Simulation summary

crystal; space group; functional; remark; result; experiment
AsCuGeSe; R3m; PBEsol; "doubtful: two programs disagree under PBEsol; metallic, and in good metals electrons carry most of the heat; the lattice part leaves out scattering by electrons, so may be too high"; lattice thermal conductivity in the c direction at 300 K 12.90 W m⁻¹ K⁻¹; -
Hg2Te3Zn; I-4m2; PBEsol; doubtful: two programs disagree under PBEsol; lattice thermal conductivity in the c direction at 300 K 1.181 W m⁻¹ K⁻¹; -
AlGa2Sb3; P31m; r2SCAN; doubtful; "lattice thermal conductivity in the c direction at 300 K 35.47 W m⁻¹ K⁻¹; average κ_L at 300 K (isotopically pure) 35.66 W m⁻¹ K⁻¹"; -
HgMg2Te5Zn2; R3m; r2SCAN; doubtful; lattice thermal conductivity in the c direction at 300 K 0.892 W m⁻¹ K⁻¹; -
Al4CdP4Se; R3m; r2SCAN; doubtful; lattice thermal conductivity in the c direction at 300 K 5.055 W m⁻¹ K⁻¹; -
ordered HgS0.4Se0.6; R3m; PBEsol; doubtful; lattice thermal conductivity in the c direction at 300 K 0.761 W m⁻¹ K⁻¹; -
Al2BeN4Si; I-42m; PBEsol; doubtful: two programs disagree under PBEsol; lattice thermal conductivity in the c direction at 300 K 120.0 W m⁻¹ K⁻¹; -
ordered In0.6Al0.4Sb; R3m; r2SCAN; doubtful: two programs disagree under PBEsol; lattice thermal conductivity in the c direction at 300 K 7.950 W m⁻¹ K⁻¹; -
As4Hg2SiSn; I-4; PBEsol; doubtful; lattice thermal conductivity in the c direction at 300 K 1.035 W m⁻¹ K⁻¹; -
As3Ga2In5Sb4; R3m; PBEsol; doubtful; lattice thermal conductivity in the c direction at 300 K 5.283 W m⁻¹ K⁻¹; -
zinc monosulfide; P42/mnm; r2SCAN; doubtful; lattice thermal conductivity in the c direction at 300 K 20.58 W m⁻¹ K⁻¹; ZnS (cubic, F-43m): thermal conductivity = 0.27 W/(cm K) (300 K)
Ag2BeSnTe4; I-42m; PBEsol; doubtful: two programs disagree under PBEsol; lattice thermal conductivity in the c direction at 300 K 2.349 W m⁻¹ K⁻¹; -
AsSeCl; P3m1; rev-vdW-DF2; doubtful; lattice thermal conductivity in the c direction at 300 K 1.252 W m⁻¹ K⁻¹; -
Ga2MgO6Sn; P-3m1; r2SCAN+D3(BJ); doubtful: two programs disagree under rVV10; lattice thermal conductivity in the c direction at 300 K 3.483 W m⁻¹ K⁻¹; -
Ag2HgS4Si; I-42m; r2SCAN; doubtful: two programs disagree under PBEsol; lattice thermal conductivity in the c direction at 300 K 0.401 W m⁻¹ K⁻¹; -
AsOScZn; P4/nmm; r2SCAN; doubtful; lattice thermal conductivity in the c direction at 300 K 1.822 W m⁻¹ K⁻¹; -
AlAs3Ga2; P3m1; r2SCAN; doubtful: two programs disagree under PBEsol; lattice thermal conductivity in the c direction at 300 K 31.50 W m⁻¹ K⁻¹; -
Bi2GaIn2P; P3m1; r2SCAN; "doubtful; metallic, and in good metals electrons carry most of the heat; the lattice part leaves out scattering by electrons, so may be too high"; lattice thermal conductivity in the c direction at 300 K 4.174 W m⁻¹ K⁻¹; -
dibarium germanate; I4/mmm; r2SCAN; doubtful; lattice thermal conductivity in the c direction at 300 K 3.687 W m⁻¹ K⁻¹; -
Al2SSe2; I41md; PBEsol; doubtful; lattice thermal conductivity in the c direction at 300 K 2.660 W m⁻¹ K⁻¹; -
Al3Ga2InN6; P3m1; PBEsol; doubtful; lattice thermal conductivity in the c direction at 300 K 40.03 W m⁻¹ K⁻¹; -
AgAl3As2Se2; P-4m2; r2SCAN; doubtful; lattice thermal conductivity in the c direction at 300 K 0.953 W m⁻¹ K⁻¹; -
Al2AsGaSb2; P3m1; PBEsol; doubtful; lattice thermal conductivity in the c direction at 300 K 10.87 W m⁻¹ K⁻¹; -
lithium hexafluorohafnate; P-31m; PBEsol; doubtful: two programs disagree under PBEsol; lattice thermal conductivity in the c direction at 300 K 3.578 W m⁻¹ K⁻¹; -
YZnAsO; P4/nmm; PBEsol; doubtful: two programs disagree under PBEsol; lattice thermal conductivity in the c direction at 300 K 2.877 W m⁻¹ K⁻¹; -
Cd7S6Se; R3m; r2SCAN; doubtful; lattice thermal conductivity in the c direction at 300 K 7.376 W m⁻¹ K⁻¹; -
CdI2-type SiS2; P-3m1; r2SCAN+D3(BJ); doubtful: two programs disagree under rev-vdW-DF2; lattice thermal conductivity in the c direction at 300 K 2.720 W m⁻¹ K⁻¹; -
Al3As2In2P3; R3m; PBEsol; doubtful: two programs disagree under PBEsol; lattice thermal conductivity in the c direction at 300 K 9.116 W m⁻¹ K⁻¹; -
ordered Cd0.5Hg0.5O; R-3m; PBEsol; doubtful; lattice thermal conductivity in the c direction at 300 K 12.88 W m⁻¹ K⁻¹; -
CdMg3S6Zn2; P3m1; r2SCAN; doubtful; lattice thermal conductivity in the c direction at 300 K 4.829 W m⁻¹ K⁻¹; -
HgMg2Se6Zn3; P3m1; PBEsol; doubtful; lattice thermal conductivity in the c direction at 300 K 0.969 W m⁻¹ K⁻¹; -
Rb2TeO4; I4/mmm; PBEsol; doubtful: two programs disagree under PBEsol; lattice thermal conductivity in the c direction at 300 K 1.306 W m⁻¹ K⁻¹; -